formula & space group & functional & result \\
\hline
Ca₂Pt₂ZnAl & Ibam & r²SCAN & density of states at the Fermi level with spin-orbit coupling 0.40 per eV per atom; cohesive energy including spin-orbit coupling 4.15 eV atom⁻¹ \\
PdAg2Bi & F-43m & r²SCAN & density of states at the Fermi level with spin-orbit coupling 0.31 per eV per atom \\
CsMo3Te3 & P63/m & r²SCAN+rVV10 & density of states at the Fermi level with spin-orbit coupling 0.12 per eV per atom \\
Mg₂Au₂Al & P4/mbm & r²SCAN & density of states at the Fermi level with spin-orbit coupling 0.32 per eV per atom \\
VPt₇Ge₂ & I4/mmm & r²SCAN & density of states at the Fermi level with spin-orbit coupling 0.48 per eV per atom \\
Hf₆TiIn & P4/mmm & r²SCAN & density of states at the Fermi level with spin-orbit coupling 1.19 per eV per atom \\
ScPt₅Ga & P4/mmm & r²SCAN & density of states at the Fermi level with spin-orbit coupling 0.57 per eV per atom \\
Au₃Sn₂Sb & C2/c & r²SCAN & density of states at the Fermi level with spin-orbit coupling 0.38 per eV per atom \\
K₂TlCeS₄ & P2/m & r²SCAN+rVV10 & density of states at the Fermi level with spin-orbit coupling 0.75 per eV per atom \\
Nb₄Ru₅Ir₄ & I4/m & r²SCAN & density of states at the Fermi level with spin-orbit coupling 0.61 per eV per atom; cohesive energy including spin-orbit coupling 6.64 eV atom⁻¹ \\
NbNiAu & C2/m & r²SCAN & density of states at the Fermi level with spin-orbit coupling 0.57 per eV per atom \\
FePd₂Te₆ & C2/m & r²SCAN+rVV10 & density of states at the Fermi level with spin-orbit coupling 0.51 per eV per atom \\